First-principles data

Cd4SnS3Te2 in R3m was studied in mBEEF, where its density of states within about 0.2 eV of the Fermi level equals 0.163 states/eV per atom.

CsHfBr3 in P63/mmc was studied in TASK, where its density of states within about 0.2 eV of the Fermi level equals 0.404 states/eV per atom.

Mg5AgIn in P4/mmm was studied in LDA, where its density of states within about 0.2 eV of the Fermi level equals 0.328 states/eV per atom.

Within M11-L, Ta2AlC MAX phase in P63/mmc is found to have a density of states within about 0.2 eV of the Fermi level of 0.322 states/eV per atom.

Within r2SCAN, NiTe2 in Cmcm is found to have a density of states within about 0.2 eV of the Fermi level of 0.500 states/eV per atom.

Within LDA, V4GaGe in P4/mmm is found to have a density of states within about 0.2 eV of the Fermi level of 0.741 states/eV per atom.

MgCd2Hg2Te5 in C2/m was studied in r2SCAN, where its density of states within about 0.2 eV of the Fermi level equals 0.412 states/eV per atom.

Within optPBE-vdW, Np2Rh2Al in P4/mbm is found to have a density of states within about 0.2 eV of the Fermi level of 2.543 states/eV per atom, a spin polarisation near the Fermi level of 72.92 % and a largest spin moment on one atom of 3.467 μB.

CoPtRh3Al3 in P4mm was studied in LDA (remark: doubtful), where its density of states within about 0.2 eV of the Fermi level equals 0.749 states/eV per atom.

ZrNbSi2Bi2 in P4mm was studied in HSE06 (remark: doubtful), where its density of states within about 0.2 eV of the Fermi level equals 0.232 states/eV per atom.

RuCuAl3 in I4mm was studied in r2SCAN-L, where its density of states within about 0.2 eV of the Fermi level equals 0.251 states/eV per atom.

Ba6CdBiSb in P-6 was studied in TASK, where its density of states within about 0.2 eV of the Fermi level equals 0.294 states/eV per atom.

Within v2-sregTM, CoNiW2P4 in P-3m1 is found to have a density of states within about 0.2 eV of the Fermi level of 0.321 states/eV per atom.

Within PBEsol, V8Ta in I4/mmm (+0.75% equibiaxial strain in (001)) is found to have a density of states within about 0.2 eV of the Fermi level of 1.637 states/eV per atom, an energy relative to the unstrained cell of 1.235 meV/atom and a mean in-plane stress, positive in tension of 2.066 GPa.

Co4Rh in I4/m (at a pressure of 4 GPa) was studied in PBEsol, where its density of states within about 0.2 eV of the Fermi level equals 1.362 states/eV per atom, its spin polarisation near the Fermi level equals -41.86 %, its largest spin moment on one atom equals 1.672 μB, its magnetocrystalline anisotropy (positive for an easy axis) equals -0.016 meV/atom, its magnetocrystalline anisotropy per volume (positive for an easy axis) equals -0.233 MJ/m³ and its orbital moment of the most magnetic element equals 0.072 μB.

Sb2B2N3P in R3m was studied in r2SCAN+rVV10 (remark: doubtful: the average over energy may be far from the value at the Fermi level itself, and can even change the other way), where its density of states within about 0.2 eV of the Fermi level equals 0.250 states/eV per atom.

Sr2Pt3LiBi4 in P-4m2 was studied in HSE06, where its density of states within about 0.2 eV of the Fermi level equals 0.307 states/eV per atom.

Within vdW-DF2, Pt2Cu3Al2 in R3m is found to have a density of states within about 0.2 eV of the Fermi level of 0.406 states/eV per atom.

Within PBEsol, Rh5Al3 in Cmmm (+1% equibiaxial strain in (010)) is found to have a density of states within about 0.2 eV of the Fermi level of 0.655 states/eV per atom, an energy relative to the unstrained cell of 2.880 meV/atom and a mean in-plane stress, positive in tension of 3.315 GPa.

V4AuAlC2 in P-6m2 was studied in LDA (VWN), where its density of states within about 0.2 eV of the Fermi level equals 0.493 states/eV per atom.

VMn2Ge in P4/mmm was studied in LDA+SOC, where its density of states within about 0.2 eV of the Fermi level equals 0.889 states/eV per atom, its largest spin moment on one atom equals 0.506 μB and its largest orbital moment on one atom, in size equals 0.009 μB.

IrNi2Si6 in I4/mmm was studied in LDA, where its density of states within about 0.2 eV of the Fermi level equals 0.171 states/eV per atom.

Ti2VMo2 in R-3m (at 6 GPa) was studied in HSE12s, where its density of states within about 0.2 eV of the Fermi level equals 0.987 states/eV per atom.

Within PBEsol, HfTaW2Si4 in Pmmm is found to have a density of states within about 0.2 eV of the Fermi level of 0.524 states/eV per atom.